Q: What does rev-vdW-DF2 give for Nb in place of one Si atom in the top plane of the Si-terminated NiSi2(111) surface (Nb relaxes off the site)?
A: The height of Nb above the clean surface's top atoms is -2.17 Å, the displacement of Nb from the lattice site is 2.17 Å, the distance from Nb to the nearest Si is 2.50 Å, the distance from Nb to the nearest Ni is 2.76 Å, the Bader charge of Nb is 0.79 e and the largest displacement of a host atom is 0.35 Å.

Q: What does rev-vdW-DF2 give for Nb in place of one Ir atom in the top plane of the Ir(111) surface?
A: The height of Nb above the clean surface's top atoms is 0.09 Å, the displacement of Nb from the lattice site is 0.09 Å, the distance from Nb to the nearest Ir is 2.72 Å, the Bader charge of Nb is 1.42 e and the largest displacement of a host atom is 0.05 Å.